Relaxed structures from a DFT study of Sn on Ga's site at the Ga core of the Frank partial of vacancy type in GaAs (F-43m)

They can include metastable forms and reference structures, such as a clean host or a free molecule. Learned potentials proposed many of the starting structures, and made any amorphous part.

The defect in the dipole's cell (As308Ga307Sn, net moment 1 μB), relaxed in r2SCAN:
616
Lattice="21.3215 -21.2769 -1.8854 20.0624 21.2769 1.9412 0 0 16.0337" pbc="T T T"
As 23.972 -11.872 0.048
Ga 26.292 -11.035 0.027
As 26.295 -8.577 0.031
Ga 28.543 -7.609 0.006
As 33.075 -7.459 0.028
Ga 7.863 -6.639 0.043
Ga 35.277 -6.263 0.049
As 28.528 -5.2 0.021
Ga 24.008 -4.541 0.04
As 7.913 -4.171 0.032
Ga 30.578 -3.873 0.032
As 35.293 -3.735 0.045
Ga 10.276 -3.618 -0.033
Ga 3.355 -2.956 0.03
As 24.071 -2.107 0.036
Ga 29.542 -1.701 0.045
Ga 26.345 -1.25 0.021
As 3.499 -0.471 0.042
As 37.727 -0.353 0.046
As 19.111 -18.34 0.089
Ga 21.498 -17.577 0.092
As 21.587 -15.114 0.071
Ga 23.944 -14.335 0.059
Ga 16.954 -14.096 0.075
As 17.004 -11.633 0.068
Ga 19.351 -10.946 0.063
Ga 12.43 -10.402 0.075
As 19.38 -8.498 0.061
As 12.444 -7.949 0.088
Ga 21.702 -7.754 0.051
Ga 14.813 -7.391 0.057
As 21.708 -5.31 0.051
As 14.843 -4.96 0.059
Ga 17.188 -4.329 0.064
Ga 37.648 -2.85 0.053
As 17.23 -1.911 0.086
Ga 19.54 -1.174 0.062
Ga 12.695 -0.596 0.092
Ga 14.95 2.116 0.214
As 12.596 1.735 0.866
Ga 9.473 7.569 1.786
As 7.361 6.184 1.937
As 14.092 7.653 1.922
As 9.535 10.027 1.873
As 16.307 11.026 1.948
Ga 11.687 11.33 1.909
Ga 27.462 -14.288 2.033
As 27.476 -11.786 2.038
Ga 29.69 -10.623 2.013
As 29.764 -8.162 2.029
Ga 25.154 -7.759 2.038
Ga 31.899 -6.795 2.037
As 25.155 -5.307 2.042
Ga 27.422 -4.386 2.026
As 31.913 -4.287 2.032
As 4.505 -3.836 2.032
Ga 6.893 -3.167 2.035
Ga 34.067 -2.945 2.042
As 27.719 -1.949 2.034
Ga 22.958 -1.252 2.037
As 7.171 -0.655 2.024
As 34.097 -0.305 2.033
Ga 4.814 0.318 2.021
Ga 38.961 0.457 2.05
Ga 31.933 1.014 1.98
As 22.968 1.177 2.038
Ga 25.27 1.96 1.979
As 4.97 2.819 2.008
As 32.171 3.49 2.008
Ga 7.377 3.608 2.015
Ga 34.559 4.041 2.019
As 25.289 4.362 2.016
As 18.533 4.523 2.042
Ga 27.625 4.941 1.971
Ga 20.818 5.305 2.023
As 34.658 6.525 2.01
As 27.724 7.369 2
As 20.842 7.743 1.992
Ga 30.105 7.869 2.001
Ga 23.155 8.481 1.994
Ga 16.334 8.584 1.962
As 30.124 10.323 1.998
As 23.186 10.923 1.982
Ga 25.525 11.604 1.988
Ga 18.611 11.866 1.963
As 25.562 14.051 1.978
As 18.638 14.322 1.954
Ga 20.977 15.104 1.965
As 21.048 17.564 1.958
As 22.683 -18.406 2.1
Ga 17.947 -17.486 2.093
As 25.121 -15.146 2.065
As 18.067 -15.008 2.079
Ga 20.429 -14.274 2.076
As 20.483 -11.811 2.066
As 13.55 -11.331 2.069
Ga 22.82 -11.042 2.055
Ga 15.903 -10.713 2.072
As 22.844 -8.584 2.052
As 15.922 -8.265 2.073
As 8.957 -7.568 2.054
Ga 18.269 -7.623 2.066
Ga 11.306 -6.964 2.062
As 18.289 -5.187 2.069
As 11.321 -4.482 2.068
Ga 20.603 -4.458 2.057
Ga 13.729 -4.116 2.065
As 20.661 -2.02 2.057
As 13.696 -1.721 2.073
Ga 16.071 -1.076 2.079
As 16.25 1.314 2.091
Ga 18.516 2.094 2.06
Ga 13.99 5.26 2.126
As 11.567 4.747 2.532
As 12.741 1.497 3.383
As 10.849 6.884 3.663
Ga 12.896 8.278 3.904
As 12.892 10.711 3.921
As 15.151 14.25 3.942
As 17.509 17.599 3.947
As 19.975 20.877 3.947
Ga 26.278 -11.037 4.043
As 26.284 -8.577 4.045
As 12.446 -7.937 4.044
Ga 28.517 -7.583 4.026
As 33.08 -7.472 4.041
As 28.518 -5.186 4.035
Ga 23.999 -4.552 4.047
Ga 30.591 -3.892 4.038
As 35.293 -3.735 4.047
Ga 3.355 -2.959 4.028
Ga 29.507 -1.749 4.014
Ga 26.318 -1.322 4.044
As 3.504 -0.476 3.999
Ga 1.167 0.398 3.994
As 30.689 0.386 4.02
Ga 35.376 0.521 4.035
As 26.269 1.083 4.027
Ga 21.851 2.021 4.048
Ga 15.035 2.111 4.026
As 8.554 2.614 4.044
As 35.626 3.053 4.029
Ga 3.752 3.653 3.994
As 28.751 4.212 4.023
As 21.907 4.454 4.036
Ga 31.166 4.495 4.031
Ga 24.21 5.195 4.039
Ga 17.427 5.347 4.045
As 31.219 6.95 4.015
Ga 33.587 7.49 4.018
As 24.268 7.622 4.001
As 17.436 7.78 3.986
Ga 26.606 8.275 3.987
Ga 19.731 8.587 3.997
As 26.641 10.708 3.987
As 19.747 11.035 3.975
Ga 29.015 11.251 3.999
Ga 15.13 11.771 3.951
Ga 22.072 11.797 3.983
As 22.12 14.253 3.972
Ga 24.472 14.969 3.983
Ga 17.468 15.13 3.955
Ga 19.876 18.4 3.956
As 19.113 -18.341 4.101
Ga 21.5 -17.581 4.105
As 21.585 -15.117 4.084
Ga 23.941 -14.34 4.073
Ga 16.951 -14.104 4.082
As 23.964 -11.875 4.062
As 17.002 -11.64 4.074
Ga 19.349 -10.951 4.071
Ga 12.437 -10.39 4.059
As 19.377 -8.503 4.068
Ga 21.7 -7.761 4.058
Ga 14.811 -7.371 4.083
Ga 7.857 -6.637 4.059
Ga 35.278 -6.265 4.056
As 21.701 -5.319 4.06
As 14.834 -4.935 4.093
Ga 17.184 -4.326 4.075
As 7.899 -4.166 4.063
Ga 37.647 -2.849 4.061
As 24.031 -2.12 4.051
As 17.23 -1.907 4.065
Ga 19.54 -1.168 4.053
Ga 12.701 -0.788 4.133
As 37.722 -0.351 4.053
Ga 8.245 0.112 4.147
As 19.554 1.263 4.09
As 15.167 4.504 4.087
Ga 10.267 -3.644 4.174
Ga 11.028 3.094 4.248
As 10.347 -1.226 4.814
Sn 28.633 1.769 4.831
Ga 9.559 7.329 5.787
As 9.6 9.877 5.831
As 7.349 6.147 5.9
As 13.993 7.525 5.938
Ga 11.688 11.308 5.924
Ga 27.496 -14.31 6.047
As 27.491 -11.802 6.035
Ga 29.719 -10.667 5.956
As 29.776 -8.19 6.003
Ga 31.898 -6.794 6.038
Ga 27.423 -4.38 6.042
As 31.914 -4.282 6.046
As 4.47 -3.851 6.04
As 27.736 -1.942 6.04
Ga 4.667 0.339 6.029
As 4.953 2.821 5.998
As 32.165 3.421 6.033
Ga 7.376 3.6 6.016
Ga 34.545 4.029 6.034
As 25.333 4.339 6.027
Ga 27.652 5.071 6.043
Ga 20.802 5.295 6.043
As 34.654 6.515 6.026
As 27.711 7.464 6.017
As 20.854 7.735 5.998
Ga 30.11 7.888 6.016
Ga 16.247 8.516 5.98
Ga 23.164 8.482 6.004
As 30.132 10.338 6.007
As 23.187 10.922 5.989
As 16.282 10.98 5.961
Ga 25.53 11.585 5.996
Ga 18.589 11.844 5.974
As 25.561 14.037 5.989
As 18.628 14.307 5.963
Ga 20.969 15.096 5.972
As 21.045 17.559 5.962
As 22.695 -18.405 6.113
Ga 17.944 -17.485 6.102
As 25.139 -15.147 6.074
As 18.064 -15.006 6.089
Ga 20.425 -14.273 6.085
As 20.48 -11.81 6.076
As 13.538 -11.313 6.077
Ga 22.816 -11.04 6.066
Ga 15.899 -10.728 6.078
As 22.842 -8.582 6.063
As 15.922 -8.285 6.075
Ga 25.152 -7.754 6.05
As 8.971 -7.574 6.061
Ga 18.266 -7.629 6.074
Ga 11.356 -7.092 6.076
As 25.155 -5.301 6.051
As 18.284 -5.195 6.076
As 11.407 -4.665 6.083
Ga 20.597 -4.465 6.065
Ga 13.742 -4.011 6.1
Ga 6.835 -3.167 6.062
Ga 34.084 -2.963 6.056
As 20.628 -2.03 6.069
As 13.847 -1.568 6.141
Ga 22.929 -1.264 6.059
Ga 16.194 -1.034 6.087
As 6.922 -0.639 6.082
As 34.162 -0.338 6.058
Ga 38.97 0.455 6.059
Ga 31.996 0.889 6.066
As 22.92 1.165 6.058
As 16.05 1.368 6.132
Ga 25.194 1.916 6.061
Ga 18.38 2.109 6.079
As 18.503 4.535 6.07
Ga 13.894 5.077 6.072
As 12.107 3.433 6.382
As 10.376 -1.188 7.341
Ga 28.618 1.813 7.506
As 10.706 6.863 7.843
Ga 12.829 8.202 7.935
As 12.876 10.663 7.934
Ga 26.292 -11.036 8.044
As 26.295 -8.577 8.047
Ga 28.543 -7.61 8.022
As 28.532 -5.201 8.036
As 7.913 -4.17 8.048
Ga 30.585 -3.875 8.048
Ga 10.276 -3.617 7.984
Ga 3.355 -2.956 8.046
Ga 26.335 -1.276 8.039
Ga 8.327 0.21 7.963
Ga 1.166 0.4 8.034
As 26.366 1.12 8.047
As 8.586 2.82 8.042
As 35.626 3.049 8.04
Ga 3.772 3.653 8.004
As 28.747 4.147 8.026
As 21.916 4.451 8.041
Ga 31.145 4.49 8.027
Ga 24.219 5.192 8.022
As 31.214 6.946 8.02
Ga 33.577 7.5 8.025
As 24.267 7.621 8.013
As 17.444 7.78 7.981
Ga 26.604 8.278 8.038
Ga 19.737 8.585 7.992
As 26.637 10.708 8.012
As 19.747 11.032 7.98
Ga 29.009 11.249 8.01
Ga 15.109 11.758 7.956
Ga 22.071 11.792 7.989
As 15.145 14.244 7.951
As 22.111 14.246 7.979
Ga 24.459 14.958 7.986
Ga 17.464 15.129 7.963
As 17.511 17.601 7.955
Ga 19.882 18.403 7.964
As 20.001 20.881 7.955
As 19.112 -18.34 8.107
Ga 21.498 -17.577 8.109
As 21.587 -15.114 8.088
Ga 23.944 -14.335 8.076
Ga 16.951 -14.097 8.093
As 23.973 -11.872 8.065
As 17.003 -11.634 8.086
Ga 19.349 -10.947 8.08
Ga 12.43 -10.401 8.094
As 19.378 -8.499 8.078
As 12.444 -7.948 8.105
Ga 21.701 -7.756 8.068
As 33.075 -7.459 8.05
Ga 14.812 -7.39 8.075
Ga 7.864 -6.638 8.059
Ga 35.277 -6.264 8.068
As 21.705 -5.312 8.068
As 14.843 -4.96 8.077
Ga 24.004 -4.543 8.056
Ga 17.187 -4.329 8.083
As 35.294 -3.736 8.069
Ga 37.649 -2.851 8.073
As 24.055 -2.108 8.056
As 17.229 -1.911 8.107
Ga 29.524 -1.717 8.056
Ga 19.539 -1.174 8.088
Ga 12.695 -0.595 8.109
As 3.5 -0.471 8.058
As 37.728 -0.354 8.068
As 30.577 0.471 8.05
Ga 35.384 0.517 8.07
As 19.555 1.257 8.055
Ga 21.848 2.018 8.064
As 15.107 4.52 8.116
Ga 17.382 5.35 8.079
Ga 14.948 2.117 8.231
Ga 10.724 4.358 8.156
As 12.594 1.737 8.883
Ga 9.474 7.568 9.804
As 14.091 7.653 9.939
As 9.535 10.026 9.891
Ga 11.687 11.33 9.929
Ga 29.689 -10.622 10.03
As 29.763 -8.16 10.046
Ga 27.421 -4.385 10.038
As 4.505 -3.835 10.048
As 27.725 -1.952 10.039
As 7.171 -0.655 10.041
Ga 4.815 0.318 10.037
As 4.971 2.819 10.025
As 32.168 3.481 10.043
Ga 7.378 3.607 10.032
Ga 34.553 4.038 10.042
As 25.298 4.356 10.041
Ga 20.818 5.306 10.044
As 7.361 6.183 9.954
As 34.656 6.523 10.03
As 27.724 7.366 10.024
As 20.841 7.744 10.009
Ga 30.103 7.869 10.027
Ga 23.155 8.481 10.014
Ga 16.334 8.584 9.979
As 30.124 10.324 10.015
As 23.186 10.924 9.998
As 16.307 11.026 9.965
Ga 25.524 11.606 10.006
Ga 18.61 11.867 9.98
As 25.562 14.052 9.994
As 18.638 14.322 9.971
Ga 20.977 15.105 9.982
As 21.048 17.564 9.974
As 22.684 -18.406 10.117
Ga 17.945 -17.487 10.11
As 25.121 -15.146 10.082
As 18.067 -15.008 10.097
Ga 20.429 -14.274 10.093
Ga 27.462 -14.288 10.05
As 20.483 -11.811 10.083
As 27.476 -11.786 10.055
As 13.548 -11.333 10.087
Ga 22.82 -11.042 10.072
Ga 15.901 -10.714 10.09
As 22.844 -8.584 10.069
As 15.922 -8.265 10.09
Ga 25.154 -7.76 10.054
As 8.957 -7.566 10.07
Ga 18.269 -7.622 10.083
Ga 11.306 -6.963 10.08
Ga 31.897 -6.79 10.058
As 25.156 -5.308 10.055
As 18.291 -5.186 10.087
As 11.321 -4.481 10.085
Ga 20.605 -4.456 10.076
As 31.907 -4.281 10.055
Ga 13.729 -4.115 10.082
Ga 6.893 -3.166 10.052
Ga 34.065 -2.941 10.065
As 20.667 -2.019 10.081
As 13.695 -1.721 10.09
Ga 22.967 -1.25 10.07
Ga 16.069 -1.076 10.098
As 34.085 -0.305 10.059
Ga 38.964 0.457 10.069
Ga 31.905 1 10.064
As 22.977 1.178 10.065
As 16.247 1.315 10.108
Ga 25.284 1.949 10.067
Ga 18.512 2.094 10.08
As 18.532 4.524 10.059
Ga 27.638 4.937 10.055
Ga 13.989 5.259 10.143
As 11.567 4.745 10.55
As 12.738 1.496 11.4
As 10.849 6.883 11.681
Ga 12.896 8.277 11.922
As 12.893 10.71 11.94
Ga 28.519 -7.577 12.042
Ga 3.356 -2.959 12.045
Ga 29.541 -1.699 12.039
As 3.505 -0.476 12.016
Ga 1.169 0.398 12.012
Ga 15.032 2.111 12.043
As 35.625 3.051 12.049
Ga 3.752 3.653 12.011
As 31.212 6.942 12.034
Ga 33.577 7.485 12.036
As 24.269 7.622 12.017
As 17.435 7.78 12.003
Ga 26.606 8.279 12.008
Ga 19.73 8.588 12.014
As 26.64 10.711 12.003
As 19.747 11.036 11.991
Ga 29.014 11.253 12.016
Ga 15.131 11.771 11.968
Ga 22.072 11.798 11.999
As 15.152 14.249 11.96
As 22.12 14.253 11.988
Ga 24.472 14.97 11.999
Ga 17.468 15.129 11.973
As 17.51 17.599 11.965
Ga 19.877 18.4 11.974
As 19.977 20.877 11.965
As 19.114 -18.341 12.117
Ga 21.5 -17.58 12.122
As 21.585 -15.117 12.1
Ga 23.942 -14.339 12.09
Ga 16.949 -14.102 12.098
As 23.965 -11.874 12.078
As 17.004 -11.638 12.091
Ga 26.279 -11.035 12.06
Ga 19.351 -10.948 12.088
Ga 12.436 -10.389 12.075
As 26.286 -8.575 12.061
As 19.381 -8.499 12.085
As 12.447 -7.936 12.06
Ga 21.705 -7.755 12.075
As 33.081 -7.471 12.06
Ga 14.812 -7.37 12.1
Ga 7.857 -6.637 12.075
Ga 35.278 -6.265 12.073
As 21.712 -5.311 12.076
As 28.511 -5.179 12.052
As 14.835 -4.934 12.109
Ga 24.013 -4.542 12.064
Ga 17.185 -4.326 12.092
As 7.899 -4.166 12.08
Ga 30.572 -3.873 12.054
As 35.292 -3.736 12.066
Ga 37.647 -2.849 12.079
As 24.081 -2.108 12.069
As 17.231 -1.907 12.082
Ga 26.357 -1.251 12.063
Ga 19.541 -1.167 12.073
Ga 12.699 -0.788 12.15
As 37.721 -0.352 12.07
As 30.555 0.496 12.058
Ga 35.373 0.518 12.055
As 26.402 1.136 12.063
As 19.553 1.264 12.108
Ga 21.851 2.02 12.069
As 8.554 2.613 12.061
As 28.74 4.11 12.061
As 15.166 4.504 12.104
As 21.909 4.454 12.053
Ga 31.127 4.486 12.056
Ga 24.214 5.193 12.06
Ga 17.425 5.347 12.062
Ga 10.266 -3.643 12.192
Ga 8.244 0.112 12.164
Ga 11.028 3.093 12.267
As 10.346 -1.226 12.832
Ga 28.622 1.814 12.81
Ga 9.559 7.33 13.803
As 9.6 9.878 13.849
As 7.349 6.148 13.917
Ga 11.687 11.309 13.941
Ga 29.718 -10.665 13.973
As 29.776 -8.187 14.02
Ga 4.667 0.339 14.046
As 4.953 2.821 14.015
As 32.162 3.418 14.043
Ga 7.376 3.601 14.034
Ga 34.535 4.029 14.049
As 25.34 4.337 14.042
Ga 27.668 5.058 14.035
As 34.654 6.515 14.041
As 13.993 7.523 13.955
As 27.71 7.456 14.027
As 20.853 7.736 14.014
Ga 30.104 7.89 14.029
Ga 16.247 8.516 13.997
Ga 23.163 8.483 14.018
As 30.131 10.34 14.023
As 23.186 10.923 14.005
As 16.283 10.979 13.978
Ga 25.529 11.588 14.012
Ga 18.59 11.844 13.991
As 25.561 14.039 14.006
As 18.629 14.306 13.98
Ga 20.97 15.096 13.989
As 21.046 17.558 13.979
As 22.695 -18.404 14.13
Ga 17.944 -17.485 14.116
As 25.139 -15.147 14.091
As 18.065 -15.006 14.105
Ga 20.425 -14.273 14.101
Ga 27.496 -14.309 14.063
As 20.481 -11.81 14.093
As 27.49 -11.801 14.052
As 13.538 -11.312 14.093
Ga 22.816 -11.039 14.082
Ga 15.9 -10.727 14.094
As 22.843 -8.581 14.08
As 15.924 -8.284 14.092
Ga 25.152 -7.755 14.067
As 8.971 -7.573 14.078
Ga 18.268 -7.627 14.09
Ga 11.356 -7.092 14.092
Ga 31.895 -6.785 14.053
As 25.157 -5.303 14.07
As 18.288 -5.193 14.092
As 11.407 -4.665 14.099
Ga 20.602 -4.462 14.081
Ga 27.42 -4.375 14.062
As 31.904 -4.272 14.06
Ga 13.741 -4.012 14.116
As 4.47 -3.851 14.058
Ga 6.835 -3.167 14.08
Ga 34.079 -2.953 14.069
As 20.643 -2.027 14.081
As 27.746 -1.946 14.065
Ga 22.949 -1.26 14.068
Ga 16.192 -1.034 14.102
As 6.922 -0.639 14.1
As 34.142 -0.334 14.064
Ga 38.972 0.455 14.074
Ga 31.954 0.879 14.053
As 22.94 1.168 14.066
As 16.048 1.368 14.148
Ga 25.223 1.907 14.05
Ga 18.378 2.11 14.094
As 18.502 4.536 14.085
Ga 13.894 5.076 14.09
Ga 20.8 5.295 14.056
As 13.845 -1.569 14.157
As 12.107 3.431 14.401
Ga 28.624 1.814 15.285
As 10.375 -1.188 15.358
As 10.705 6.865 15.859
Ga 8.327 0.21 15.981
As 30.555 0.496 16.047
As 26.404 1.138 16.038
Ga 3.772 3.654 16.021
As 28.741 4.114 16.016
Ga 31.129 4.492 16.024
Ga 24.216 5.194 16.021
As 31.212 6.946 16.03
Ga 33.575 7.5 16.038
As 24.266 7.623 16.027
As 17.445 7.78 15.998
Ga 12.829 8.202 15.952
Ga 26.604 8.278 16.043
Ga 19.737 8.585 16.008
As 12.877 10.662 15.95
As 26.637 10.708 16.027
As 19.748 11.032 15.997
Ga 29.009 11.25 16.026
Ga 15.11 11.758 15.973
Ga 22.071 11.793 16.006
As 15.146 14.244 15.967
As 22.111 14.246 15.997
Ga 24.459 14.958 16.004
Ga 17.465 15.128 15.98
As 17.512 17.6 15.971
Ga 19.883 18.403 15.981
As 20.002 20.88 15.972
Ga 1.165 0.4 16.051
Ga 35.382 0.516 16.07
As 19.556 1.257 16.066
Ga 21.85 2.018 16.064
As 8.586 2.821 16.059
As 35.627 3.049 16.051
As 15.108 4.519 16.133
As 21.915 4.451 16.054
Ga 17.382 5.35 16.095
Ga 10.723 4.361 16.171
